DFT results

clean Cu(111) surface, reaction CoCp(CO)2 → Co(C5H5)(CO)* + CO* (CoCp(CO)2 = dicarbonyl(cyclopentadienyl)cobalt), slab cell with a surface area of 0.88 nm²
functional: r2SCAN+rVV10
remark: a structure isn't fully relaxed
d<sub>TS</sub>(Co–C) of the bond cleaved in the reaction: 2.42 Å
minimum possible magnitude of the transition state's imaginary frequency: 210 cm-1